DFT results

1. AlIn3S8 (Cm, No. 8): r²SCAN+D3(BJ) mean first-shell distance at the S site 2.398 angstrom